Computed values

Calculations on a neutral arsenic-on-phosphorus antisite (As_{P}) (site 4 of 5) in GaIn6P5As2 in Cm (simulation box of 42 atoms) with DFT-HSE06 yield a calculated widest gap near the Fermi level of 0.708 eV and a calculated gap between filled and empty levels of 0.708 eV.
With r2SCAN+rVV10, we obtain for Bi substituting for Si in orthorhombic Ba2SiO4 in Pnma (1 in 4) a substitution energy of 8.74 eV.
With HSE06+D3, we obtain for a free-standing 2D crystal of TiHf2Se6 in P-31m (2-layer stack) a calculated smallest direct gap of 1.420 eV.
With DFT-HSE06, we obtain for the neutral yttrium vacancy (V_{Y}) (site 4 of 4) in InScY6N8 in P2/m (simulation box of 32 atoms) a calculated widest gap near the Fermi level of 0.866 eV, a calculated gap between filled and empty levels of 0.000 eV, a net spin moment of the cell of 2.999 μB and a largest spin moment on one atom of 0.336 μB.